Calculated properties

Task: estimate the HSE06@PBE result for Li₂SbNbO₆ in R3̄, No. 148 (+2% uniaxial strain parallel to [112̄0]).
Answer: calculated band gap 4.66 eV

Q: What does PW91 give for In₂GaP₃ in Imm2, No. 44?
A: The calculated band gap is 0.90 eV.

Q: What does HSE06@PBE give for Ga₂AlP₂As in P3m1, No. 156 (at 4 gigapascals)?
A: The calculated band gap is 2.06 eV.

Task: estimate the PBE0 result for boron nitride in Fmm2, No. 42 (-2% uniaxial strain parallel to [010]).
Answer: calculated band gap 5.33 eV
Experimentally, unstrained BN (phase not stated) has a band gap of 6.4 eV (300 K, indirect).